* Ca₂Rh₃ZnGa₄ (P4̄m2, #115): r²SCAN K0 99 GPa
* Sr₃Ga₂Sn₃ (Cmcm, #63): r²SCAN electric field gradient (EFG) Vzz at gallium nuclei 1.68 ×10²¹ V/m², asymmetry parameter of the electric field gradient at Ga 0.81, abs(CQ) for Ga 6.95 MHz, highest pure quadrupole resonance frequency of gallium 3.83 MHz
* NaMgNiIO₆ (P312, #149): r2SCAN shifted to the HSE06 gap direct absorption edge (α = 1 μm⁻¹) 4.63 eV, calculated absorption threshold measured from the band-gap energy 0.83 eV, direct absorption edge (α = 10 μm⁻¹) 5.72 eV, α at 589 nm (direct transitions only) 0.00 per μm, ideal PCE at 0.5 μm absorber thickness (direct transitions only) 0.0 %
* Y2InAs (R-3m): r2SCAN+rVV10 occupation n_4d per Y atom 2.0, occupation n_5s per In atom 1.3, In 5s-band center vs. EF (occupied states) -5.18 eV, occupation n_5p per In atom 2.2, In 5p-band center vs. EF (occupied states) -1.30 eV, occupation n_4s per As atom 1.5
* Ni4Pt3 (Immm): HSE calculated bandgap 0.0 eV
* Mg2CuIn (I4/mmm): r²SCAN real relative permittivity (n² − k²) at 633 nm -22, Im(ε) at 633 nm 20
* Dy₂Zn(SO₄)₂(TeO₃)₂ (P1̄, #2): r²SCAN bulk-to-shear modulus ratio 1.65, vl 4.19 km/s, transverse speed of sound 2.43 km/s, mean sound velocity vm 2.69 km/s, Debye characteristic temperature 336 K, κL,min 0.88 W/m·K
* Mg2AuZn (P21/m): r²SCAN DOS(EF) 0.29 per eV per atom
* PtAuAl₂ (P4mm, #99): r²SCAN shortest Pt–Al distance 2.52 Å, shortest Au–Al distance 2.61 Å
* GdRuC₂ (Cmcm, #63): r²SCAN ⟨ε2^inter⟩ (800–2500 nm) 20
* MgNiAl₃ (Pnma, #62): r²SCAN electric field gradient (EFG) Vzz at magnesium nuclei 0.98 ×10²¹ V/m², asymmetry parameter of the electric field gradient at Mg 0.04, abs(CQ) for Mg 4.73 MHz, highest pure quadrupole resonance frequency of magnesium 1.42 MHz, electric field gradient (EFG) Vzz at nickel nuclei 1.44 ×10²¹ V/m², asymmetry parameter of the electric field gradient at Ni 0.23
* Ag₂Zn₂Sn (P4/mbm, #127): r²SCAN unscreened Drude plasma energy 7.41 eV, position of the lowest plasmon resonance 11.25 eV, plasmonic FOM (−Re ε/Im ε) at 633 nm 1.5, solar absorptance of an opaque sample 18 %, VLT (10 nm film) 17 %, bandwidth of hyperbolic dispersion 0.00 eV